Calculated properties

Calculations on Ta-doped Σ7 (321)[-111] symmetric tilt grain boundary in fcc Ir (substituting on the most compressed Ir site, one solute atom per 0.83 nm²) with r²SCAN (remark: this method missed its lab check) yield a segregation energy from substitutional solution in bulk iridium (negative when the solute is bound) of 0.10 eV.